Computed values

Compound & Space group & System & Theory & Remark & Specific surface energy [J m-2] \\
\hline
Nb3Te & Pm-3n & (221) surface & r2SCAN & - & 1.81 \\
orthorhombic GaBiO$_3$(010) surface & Pcca, #54 & another cut & r2SCAN & may be polar & 1.99 \\
orthorhombic Cd$_2$HgTe$_3$(130) surface & Imm2, #44 & - & r2SCAN & - & 0.27 \\
tetragonal Mn$_{20}$V$_3$C$_6$(112) surface & I4/mmm, #139 & - & r2SCAN & - & 2.02 \\
Co2Be & I4/mcm & (101) surface & r2SCAN & - & 2.60 \\
Zr3Co3GaSi2 & Pnma & (101) surface & r2SCAN & - & 1.84 \\
triclinic Al$_5$Ni$_3$Be$_4$O$_{16}$($\bar{1}$11) surface & P1, #1 & - & r2SCAN & may be polar & 1.72 \\
monoclinic C$_5$H$_5$N$_3$S$_3$(20$\bar{3}$) surface & C2/c, #15 & - & r2SCAN+rVV10 & - & 0.19 \\
orthorhombic TiLaO$_2$N(100) surface & Pna2$_1$, #33 & - & r2SCAN & - & 1.26 \\
Al$_2$MgSe$_4$ spinel(100) surface & - & - & r2SCAN+rVV10 & may be polar & 0.78 \\
monoclinic NbMg$_2$Y$_3$N$_6$(131) surface & C2/m, #12 & - & r2SCAN & - & 0.97 \\
rhombohedral Os$_3$V$_2$Ti$_3$(11$\bar{2}$0) surface & R$\bar{3}$m, #166 & - & r2SCAN & - & 2.88 \\
tetragonal FeO(100) surface & P4$_2$/mmc, #131 & - & r2SCAN & - & 0.75 \\
tetragonal VK$_3$O$_4$(101) surface & I$\bar{4}$2m, #121 & another cut & r2SCAN & perhaps lowered by a distortion & 0.59 \\
rhombohedral Al$_2$CO(01$\bar{1}$5) surface & R$\bar{3}$m, #166 & - & r2SCAN & - & 1.75 \\
monoclinic Fe$_2$Ba$_3$O$_8$(001) surface & C2/m, #12 & - & r2SCAN & - & 0.43 \\